When a Sr atom occupying a Ba lattice site in Ba<sub>2</sub>Mg<sub>6</sub>In (C2/m) (1 in 8) is calculated with hybrid DFT (HSE06), the substitution energy E<sub>sub</sub> is 0.05 eV.
We ran DFT (PBEsol) on a Hg atom occupying an Al lattice site in YCu<sub>2</sub>Al<sub>3</sub> (P6/mmm) (1 in 18) and found that its substitution energy E<sub>sub</sub> is 0.31 eV.
We ran SG4 on a Ga atom occupying a Zn lattice site in Ta<sub>2</sub>MoZn (P4/mmm) (1 in 8) (remark: doubtful: it includes the strain energy of another functional's geometry) and found that its substitution energy E<sub>sub</sub> is -0.61 eV.
When a Zn atom occupying an In lattice site in AgIn<sub>2</sub>SbTe<sub>2</sub> (Cm) (1 in 12) is calculated with DFT (PBEsol), the substitution energy E<sub>sub</sub> is 0.07 eV.
When a Mn atom occupying a Rh lattice site in RhIrAl<sub>4</sub> (P4/mmm) (1 in 4) is calculated with MACE-MPA-0 (machine-learned potential), the substitution energy E<sub>sub</sub> is 1.58 eV.
When Sb substituting for Se (site 1 of 3) in Hg5ZnS3Se3 (P3m1) (1 in 9) is calculated with hybrid DFT (HSE06), the substitution energy E<sub>sub</sub> is 1.52 eV.
We ran DFT (r2SCAN) on a Ga atom occupying a Sn lattice site in MgCo<sub>2</sub>Sn (P4/mmm) (1 in 8) (remark: doubtful) and found that its substitution energy E<sub>sub</sub> is -0.87 eV.
We ran r2SCAN+SOC on a Pd atom occupying an Ag lattice site in AuAg<sub>2</sub> (I4/mmm) (1 in 18) (remark: doubtful) and found that its substitution energy E<sub>sub</sub> is -0.37 eV.
When Ta substituting for Nb in A15 Nb3Al (Pm-3n) (1 in 24) is calculated with PET-OMAD-S (machine-learned potential), the substitution energy E<sub>sub</sub> is 0.05 eV.
We ran DFT (LDA) on a Ca atom occupying a Sr lattice site in SrPt<sub>4</sub>Ga<sub>2</sub>Al (R-3m) (1 in 4) (remark: doubtful: it includes the strain energy of another functional's geometry) and found that its substitution energy E<sub>sub</sub> is -0.02 eV.
We ran PET-OMat-S+D3(BJ) (machine-learned potential) on a Mn atom occupying a Zn lattice site (site 1 of 2) in monoclinic ZnAs<sub>2</sub> (1 in 8) and found that its substitution energy E<sub>sub</sub> is 0.68 eV.
We ran DFT (PBEsol) on a S atom occupying a B lattice site in CeCo4B4-type YRh<sub>4</sub>B<sub>4</sub> (1 in 16) and found that its substitution energy E<sub>sub</sub> is 0.69 eV.
When Sn substituting for As in InGa3P2As2 (Amm2) (1 in 8) is calculated with DFT (r2SCAN) (remark: doubtful), the substitution energy E<sub>sub</sub> is 1.93 eV.
When a Re atom occupying a Mn lattice site in K<sub>2</sub>MnCl<sub>4</sub>Br<sub>2</sub> (I4/mmm) (1 in 4) is calculated with PET-OMat-S (machine-learned potential), the substitution energy E<sub>sub</sub> is 1.26 eV.
We ran PET-OMat-S (machine-learned potential) on a Pd atom occupying a Ta lattice site in L12 TaCo<sub>3</sub> (1 in 8) and found that its substitution energy E<sub>sub</sub> is 2.52 eV.
We ran hybrid DFT (HSE06) on a Co atom occupying a Ni lattice site (5-fold site) in SrNi<sub>2</sub>Ga<sub>2</sub> (Cmme) (1 in 12) and found that its substitution energy E<sub>sub</sub> is 1.40 eV.
We ran hybrid DFT (HSE06) on a Ge atom occupying a Sn lattice site in Ca<sub>2</sub>SnO<sub>4</sub> (Pbam) (1 in 8) (remark: doubtful: it includes the strain energy of another functional's geometry) and found that its substitution energy E<sub>sub</sub> is 0.32 eV.
We ran SevenNet-l3i5 (machine-learned potential) on an Ir atom occupying a vanadium lattice site in D022 VPt<sub>3</sub> (1 in 8) and found that its substitution energy E<sub>sub</sub> is 1.75 eV.
We ran DFT (r2SCAN) on an In atom occupying a Pb lattice site (site 1 of 2) in NaScPb<sub>2</sub>O<sub>6</sub> (R3) (1 in 6) and found that its substitution energy E<sub>sub</sub> is -0.22 eV.
We ran MS-PBEl on Zr substituting for Hf in HfNiAuAl (P-3m1) (1 in 8) (remark: doubtful: it includes the strain energy of another functional's geometry) and found that its substitution energy E<sub>sub</sub> is -0.11 eV.
We ran AM05 on Bi substituting for Se in Hg2SSe (I-42d) (1 in 10) (remark: doubtful: it includes the strain energy of another functional's geometry) and found that its substitution energy E<sub>sub</sub> is 1.63 eV.
When Cd substituting for Ga in Mg5GaSn (P4/mmm) (1 in 8) is calculated with DFT (PBEsol), the substitution energy E<sub>sub</sub> is 0.33 eV.
We ran DFT (r2SCAN) on a Pb atom occupying an Ir lattice site in Cr<sub>3</sub>Ir (Pm-3n) (1 in 8) and found that its substitution energy E<sub>sub</sub> is 2.90 eV.
We ran r2SCAN+D3(BJ)-ATM on an Ag atom occupying an Au lattice site in Fr<sub>4</sub>AuBr<sub>3</sub> (Cmmm) (1 in 4) (remark: doubtful: it includes the strain energy of another functional's geometry) and found that its substitution energy E<sub>sub</sub> is 0.97 eV.